ordered Ta₀.₅Nb₀.₅NBr (P3m1); PBE+D3(BJ); D(E) averaged from about 0.4 eV below to about 0.4 eV above EF 0.447 states/eV per atom; mixing energy relative to NbNBr and TaNBr in the P3m1 structure -20.47 meV atom⁻¹
ordered Ti₀.₅Zr₀.₅SSe (P3̄m1), point defect V_Ti⁰, supercell size: 24 atoms; LDA; D(E) averaged from about 0.4 eV below to about 0.4 eV above EF 0.446 states/eV per atom